Cs5H3F2 in C2/m, #12, biaxial ε_∥ = +2.4%, (001) plane by optB88-vdW → calculated band gap E_g 2.9 eV
PbSi7C2Ge6 in Imm2, #44, +1.6% strain along [001], no Poisson relaxation by r²SCAN → lowest ω_opt(Γ) (< 0 if imaginary) 36.96 1/cm
InAlAsSb in Pmm2, -3.6% biaxial strain in the (100) plane, other dimensions held by HSE06 → calculated lowest direct band-gap energy E_dir 1.176 eV
In4N2AsSb in Pmm2, #25 by PET-OMAD-S (machine-learned potential) → volume per atom 22 Å³ per atom